DFT results

When Mg5Rh6Ge (magnesium rhodium germanide) (space group No. 71) is calculated with r2SCAN meta-GGA, the formation energy is -0.58 eV per atom.

When Tm5S7 (thulium sulfide) (space group No. 12) is calculated with r2SCAN+rVV10, the formation energy is -2.42 eV per atom.

When FeOCl-type TiNBr is calculated with r2SCAN+D4, the formation energy is -1.65 eV per atom.

When ScAgAl2 intermetallic (space group No. 62) is calculated with r2SCAN meta-GGA, the formation energy is -0.38 eV per atom.

When Nb4CrSi3 (niobium chromium silicide) (space group No. 140) is calculated with r2SCAN meta-GGA, the formation energy is -0.64 eV per atom.

We ran r2SCAN meta-GGA on Sc4TaN5 (scandium tantalum nitride) (space group No. 71) and found that its formation energy is -2.03 eV per atom.

We ran r2SCAN meta-GGA on Ti4NbC4 (titanium niobium carbide) (space group No. 12) and found that its formation energy is -0.92 eV per atom.

When PrAuCd (space group P-62m) is calculated with r2SCAN meta-GGA, the formation energy is -0.71 eV per atom.

We ran r2SCAN+rVV10 on Mn (space group No. 229) and found that its formation energy is 0.00 eV per atom. When Mn (β, P4332) is measured, the formation enthalpy is 2 kJ/mol (298 K).

We ran r2SCAN+rVV10 on ZnInAlS4 (zinc indium aluminum sulfide) (space group No. 82) and found that its formation energy is -1.01 eV per atom.

When Cu2GeTeS2 (space group No. 9) is calculated with r2SCAN meta-GGA, the formation energy is -0.26 eV per atom.

When Gd2SnSe5 (space group Pbam) is calculated with r2SCAN+rVV10, the formation energy is -1.51 eV per atom.

When HfSeS (space group P3m1) is calculated with r2SCAN+rVV10, the formation energy is -1.67 eV per atom.

When Ti4MnRu3 (space group P4/mmm) is calculated with r2SCAN meta-GGA, the formation energy is -0.66 eV per atom.

We ran r2SCAN meta-GGA on CuZn2InS4 (copper zinc indium sulfide) (space group No. 31) and found that its formation energy is -0.80 eV per atom.

When MnTa3Se8 (space group Imm2) is calculated with r2SCAN+rVV10, the formation energy is -0.83 eV per atom.